{"compound": "AgZn2GaS4", "space_group": "I-42m, No. 121", "method": "PET-MAD-S 1.6 (machine-learned potential)", "G_H [GPa]": 25.58, "Hill Young's modulus E_H [GPa]": 68.32, "elastic stiffness c11 [GPa]": 92.43, "elastic stiffness c12 [GPa]": 59.71, "elastic stiffness c13 [GPa]": 58.75, "elastic stiffness c33 [GPa]": 84.91}
{"compound": "InGa2TeSe2", "space_group": "P3m1, No. 156", "system": "sulfur dopant on a tellurium site (S_Te) (site 2 of 2), site fraction 1/8", "method": "r2SCAN+D3(BJ)", "substitution energy [eV]": -0.7}
{"compound": "MgCdZn2O4", "space_group": "I-4m2", "method": "DFT (PBEsol)", "remark": "doubtful: the gap is so narrow that the bands may be inverted", "CBM effective mass [mₑ]": 0.20}
{"compound": "Co8Pt3", "space_group": "C2/m, No. 12", "method": "r2SCAN+rVV10", "remark": "doubtful: it includes the strain energy of another functional's geometry", "E_f [eV atom⁻¹]": -0.1}
{"compound": "Cu2GeS2Te(100) slab", "space_group": "Imm2, No. 44", "system": "7.8 Å slab", "method": "HLE16", "ionisation energy [eV]": 6.6}
{"compound": "MgCd4O5(001) slab", "space_group": "I4/m, No. 87", "system": "6.9 Å slab", "method": "HSE12", "computed bandgap [eV]": 2.0}
{"compound": "Y4As2SbBi", "space_group": "P2/m, No. 10", "method": "DFT (PBEsol)", "E_f [eV atom⁻¹]": -1.3}
{"compound": "TaCoNiAl", "space_group": "F-43m", "method": "DFT-LDA", "remark": "doubtful: it includes the strain energy of another functional's geometry", "E_f [eV atom⁻¹]": -0.5}